## TaRh₂Ga (space group I4/mmm)
PBEsol results
C13: 196.4 GPa
C33: 378.4 GPa
C44: 84.27 GPa
Drude plasma frequency for light polarized along c: 4.558 eV
product of resistivity and electron mean free path, averaged over directions: 24.64 10⁻¹⁶ Ω m²
c-axis resistivity–mean free path product: 13.49 10⁻¹⁶ Ω m²

## GaSb₃STe₅ (space group R3m), at p = 1 GPa
r²SCAN+rVV10 results
mean atomic volume: 28.9 A^3/atom

## SrCaMn4Ge4 (space group Cmmm)
PBEsol+SOC results
net magnetic moment μ: 1.26 Bohr magnetons per atom

## HfAlSi (space group Fdd2)
r²SCAN+SOC results
formation energy: -0.33 eV/atom